{"formula": "MnFePtNi3 (110) surface", "sg": "P4mm", "case": "3.7-Å-thick slab", "xc": "HSE06", "remark": "doubtful: it includes the strain energy of another functional's geometry", "γ_surf [J m-2]": 1.6}
{"formula": "Ti2TaSb", "sg": "P4/mmm", "case": "(110) surface, 7.3 Å film", "xc": "PBEsol", "γ_surf [J m-2]": 1.6}
{"formula": "Ir6CoGa5", "sg": "Immm", "case": "(001) surface, 6.4 Å film", "xc": "PBEsol", "γ_surf [J m-2]": 1.6}
{"formula": "Hf2TiGa2 (100) surface", "sg": "P4/mbm", "case": "3.5-Å-thick slab", "xc": "HSE06", "remark": "doubtful: it includes the strain energy of another functional's geometry", "γ_surf [J m-2]": 2.2}